First-principles data

## H₂ on Al/Ni-terminated NiAl(110) with 14.9 preadsorbed H atoms/nm², simulation cell of 0.94 nm² in the surface plane
r2SCAN+rVV10//rev-vdW-DF2 results
remark: the same calculation in rev-vdW-DF2 missed its lab check on clean surfaces
adsorption energy (negative if bound): -0.10 eV
change in adsorption energy from the clean surface (positive if weaker): -0.06 eV

## Rh(acac)(cod) adsorbed on Rh(111) precovered with 5.7 CO per nm², 1.57 nm² cell, acac: acetylacetonate, cod: 1,5-cyclooctadiene
optB88-vdW//rev-vdW-DF2 results
remark: the same calculation in rev-vdW-DF2 missed its lab check on clean surfaces
adsorption energy (negative if bound): -3.13 eV
change in adsorption energy from the clean surface (positive if weaker): -0.39 eV

## HCl* on Si-terminated tetragonal WSi₂(112) with N* preadsorbed at 7.2 nm⁻², simulation cell of 1.24 nm² in the surface plane
RPBE//rev-vdW-DF2 results
remark: the same calculation in rev-vdW-DF2 missed its lab check on clean surfaces; the surface itself rearranges; an adsorbed state may be short-lived
adsorption energy (negative if bound): 0.01 eV
change in adsorption energy from the clean surface (positive if weaker): -0.01 eV

## (CH₃)₂NNH₂ adsorbed on the (0001) face of ruthenium already covered with 1.9 cyclopentadienyl ligands per square nanometer, simulation cell of 1.59 nm² in the surface plane
RPBE//rev-vdW-DF2 results
remark: the same calculation in rev-vdW-DF2 missed its lab check on clean surfaces
adsorption energy (negative if bound): 0.23 eV

## H₂O(ads) on Br-precovered Mo(321) with an Br areal density of 7.2 × 10^14 cm⁻², simulation cell of 1.11 nm² in the surface plane
optB88-vdW//rev-vdW-DF2 results
remark: the same calculation in rev-vdW-DF2 missed its lab check on clean surfaces
adsorption energy (negative if bound): -0.72 eV
change in adsorption energy from the clean surface (positive if weaker): 0.13 eV

## SiH2(NHtBu)2 adsorbed on GaN(0001), with NH2 on three in four of the top Ga atoms and NH3 on the rest, molecular adsorbate, areal density 0.95 nm⁻²
RPBE-D3//r2SCAN+rVV10 results
remark: not checked against measurements; the slab has an unscreened polarization field
adsorption energy (negative if bound): -0.75 eV

## SiCl₄ on the Si-terminated IrSi(011) surface (axes b < a < c) with a precoverage of 19.1 Ir per nm², simulation cell of 1.57 nm² in the surface plane
RPBE//rev-vdW-DF2 results
remark: the same calculation in rev-vdW-DF2 missed its lab check on clean surfaces; the surface itself rearranges
adsorption energy (negative if bound): 0.28 eV

## SiMe3Cl adsorbed on hydroxylated MgO(111), with 13.1 bridging OH per nm², molecular adsorbate, areal density 1.09 nm⁻²
RPBE-D3//r2SCAN+rVV10 results
remark: not checked against measurements
adsorption energy (negative if bound): -0.59 eV

## CH3 adsorbed on Ir(111) precovered with 2.5 Me-amd per nm², 1.61 nm² cell, Me-amd: N,N'-dimethylacetamidinate
r2SCAN+rVV10//rev-vdW-DF2 results
remark: the same calculation in rev-vdW-DF2 missed its lab check on clean surfaces
adsorption energy (negative if bound): -2.11 eV